Calculated properties

We ran r2SCAN+rVV10 with HSE06 band edges on the Cmcm ZrGe2(010)/P-3m1 ZrS2(0001) contact (remark: this method failed a lab check: a barrier's change between two metals on one substrate) and found that its barrier height ΦBn is 0.218 eV and its barrier height ΦBp is 1.45 eV.
When the Pnma IrGe(001)/Pmc2_1 AlGaN2(100) [wurtzite (11-20)] interface is calculated with r2SCAN+rVV10, the minimum interfacial distance is 1.86 Å and the potential step due to the interface dipole is 0.175 eV.
We ran r2SCAN+rVV10 with HSE06 band edges on the Fm-3m NaCl(110)/Pnma CaZrO3(100) interface, lattice match 3 and found that its Ev(NaCl) - Ev(CaZrO3) is -1.26 eV and its Ec(NaCl) - Ec(CaZrO3) is -0.206 eV.
We ran r2SCAN+rVV10 with HSE06 band edges on the Fm-3m MgO(100)/Pnma SrHfO3(101) interface, lattice match 2 and found that its Ev(MgO) - Ev(SrHfO3) is 0.169 eV and its Ec(MgO) - Ec(SrHfO3) is 1.12 eV.
When the Pmc2_1 InGaN2(110) [wurtzite (10-10)]/P4/mmm K2PtCl4(201) interface is calculated with r2SCAN+rVV10, the interface separation energy is 0.499 J/m², the minimum interfacial distance is 2.59 Å and the potential step due to the interface dipole is 1.18 eV.
When the R-3m CuAlO2(01-12)/I4/m Ba2CaWO6(112) interface is calculated with r2SCAN+rVV10 with HSE06 band edges, the Ev(CuAlO2) - Ev(Ba2CaWO6) is 1.62 eV and the Ec(CuAlO2) - Ec(Ba2CaWO6) is 0.869 eV.
We ran r2SCAN+rVV10 with HSE06 band edges on Pm-3m K3OI(100) on I4/mmm Sr4As2O(001) and found that its Ev(K3OI) - Ev(Sr4As2O) is -1.68 eV and its Ec(K3OI) - Ec(Sr4As2O) is -1.07 eV.
When Ia-3 Mg3P2(110) on Pnma LaYO3(100) is calculated with r2SCAN+rVV10, the interface separation energy is 1.70 J/m², the minimum interfacial distance is 1.92 Å and the potential step due to the interface dipole is 0.934 eV.
We ran r2SCAN+rVV10 with HSE06 band edges on the Fm-3m CaF2(110)/Pnma GdGaO3(001) interface (remark: 4f levels left out) and found that its Ev(CaF2) - Ev(GdGaO3) is -2.86 eV and its Ec(CaF2) - Ec(GdGaO3) is 0.813 eV.
When the Fm-3m BaO(100)/P4/nmm Bi2OS2(001) interface is calculated with r2SCAN+rVV10, the interface separation energy is 0.627 J/m², the minimum interfacial distance is 3.24 Å and the potential step due to the interface dipole is -1.68 eV.
We ran a dielectric-dependent hybrid + spin-orbit coupling on the LaGaO3/KSbO3 interface, pseudomorphic on LaGaO3(001) and found that its Ev(LaGaO3) - Ev(KSbO3) is 0.419 eV, its calculated energy gap of LaGaO3 is 5.82 eV and its calculated energy gap of KSbO3 is 1.60 eV.
We ran r2SCAN+rVV10 on the P4_2/nmc ZrO2(100)/Pcca BiGaO3(001) interface, lattice match 3 and found that its interface separation energy is 1.14 J/m², its minimum interfacial distance is 2.08 Å and its potential step due to the interface dipole is -0.0704 eV.
When In0.75Ga0.25As0.5625P0.4375/In0.375Al0.625As on InP(001) is calculated with HSE06 + spin-orbit coupling, the Ec(In0.375Al0.625As) - Ec(In0.75Ga0.25As0.5625P0.4375) is 0.602 eV, the Ev(In0.75Ga0.25As0.5625P0.4375) - Ev(In0.375Al0.625As) is 0.115 eV, the calculated energy gap of In0.75Ga0.25As0.5625P0.4375 is 0.894 eV and the calculated energy gap of In0.375Al0.625As is 1.61 eV.
We ran r2SCAN+rVV10 on the Fm-3m YB12(100)/4H SiC(11-20) interface and found that its minimum interfacial distance is 1.58 Å and its potential step due to the interface dipole is -0.0948 eV.
When the Fm-3m LiF(100)/Pnma SrSnO3(010) interface is calculated with r2SCAN+rVV10 with HSE06 band edges, the Ev(LiF) - Ev(SrSnO3) is -3.00 eV and the Ec(LiF) - Ec(SrSnO3) is 5.27 eV.
We ran r2SCAN+rVV10 on the Pnma BaCO3(101)/I4/mmm Sr2TiO4(001) interface and found that its interface separation energy is 0.638 J/m², its minimum interfacial distance is 2.51 Å and its potential step due to the interface dipole is 0.168 eV.
When the (132) surface of TiRu6Si5 in Cmmm is calculated with r²SCAN, the electron work function is 4.9 eV.
We ran r2SCAN+rVV10 on the R-3c Ga2O3(0001)/R-3c TeO3(0001) interface and found that its interface separation energy is 2.95 J/m², its minimum interfacial distance is 1.83 Å and its potential step due to the interface dipole is -0.107 eV.
We ran the learned potential PET-MAD (at r2SCAN's structures) on Pa2HfSiN2 in I-4m2 and found that its formation energy predicted by a machine-learning potential is -1.692 eV/atom, its machine-learned force field energy relative to decomposition products of other compositions is 36 meV atom⁻¹ and its pressure predicted by a machine-learning interatomic potential for the DFT-relaxed cell is 0.0 GPa.
We ran r2SCAN+rVV10 on the P-3m1 HfS2(0001)/F-43m BeSe(110) interface, lattice match 2 and found that its interface separation energy is 0.207 J/m², its minimum interfacial distance is 3.39 Å and its potential step due to the interface dipole is 0.0845 eV.
We ran r2SCAN+rVV10 on the P6_3/mmc Ti(0001)/I-42d CuAlS2(101) interface and found that its minimum interfacial distance is 2.42 Å and its potential step due to the interface dipole is 0.189 eV.
We ran r2SCAN+rVV10 on RuAl(110) on LaAlO3(11−20) (rhombohedral perovskite structure) (remark: this method failed a lab check: a work of adhesion's change between two substrates) and found that its work of interfacial separation per unit area is 1.65 J/m², its adhesion energy Wad (capped at twice the metal's surface energy) is 1.65 J/m² and its Young–Dupré contact angle is 113 °.
When the R-3 CaSnF6(01-12)/6H SiC(0001)A interface, lattice match 2 is calculated with r2SCAN+rVV10, the interface separation energy is 1.47 J/m², the minimum interfacial distance is 1.64 Å and the potential step due to the interface dipole is 1.15 eV.
When the Fm-3m KF(100)/Pnma CsPbBr3(010) interface is calculated with r2SCAN+rVV10, the interface separation energy is 0.343 J/m², the minimum interfacial distance is 2.47 Å and the potential step due to the interface dipole is -1.68 eV.
We ran r²SCAN on Ti4Ta9V5Ge6C12 in P3m1 and found that its K0 is 222 GPa.
We ran r²SCAN on TlY2Ta3O12 in P2/c and found that its K0 is 126 GPa.
We ran r2SCAN+rVV10 with HSE06 band edges on the R-3m KLaO2(10-14)/F-43m GaP(110) interface and found that its Ev(KLaO2) - Ev(GaP) is -0.938 eV and its Ec(KLaO2) - Ec(GaP) is 1.98 eV.
When InP(100) covered by PdCoO2 is calculated with r2SCAN with HSE06 band edges (remark: this method failed a lab check: a barrier's change between two contacts on one III–V crystal; this method failed a lab check: a barrier's change between two nitrides or other such compounds on Si or Ge), the barrier height ΦBn is -0.0834 eV and the barrier height ΦBp is 1.42 eV.
When Fm-3m Au(111) on Fm-3m K2O(111) is calculated with r2SCAN+rVV10 (remark: this method failed a lab check: work of separation), the interface separation energy is 0.661 J/m².
We ran r2SCAN+rVV10 with HSE06 band edges on I41/amd Mo2N(100) on Pnma SrHfO3(010), fit 3 (remark: this method failed a lab check: a barrier's change between two metals on one substrate) and found that its barrier height ΦBn is 1.93 eV and its barrier height ΦBp is 3.81 eV.
When the MoTe2/TiNBr vdW heterojunction is calculated with r2SCAN+rVV10 with HSE06 band edges (remark: unreliable, as it has next to no gap), the Ec(MoTe2) - Ec(TiNBr) is 0.619 eV.
When the Fm-3m CaO(100)/Pnma GeSe(100) interface is calculated with r2SCAN+rVV10 with HSE06 band edges, the Ev(CaO) - Ev(GeSe) is -1.86 eV and the Ec(CaO) - Ec(GeSe) is 2.12 eV.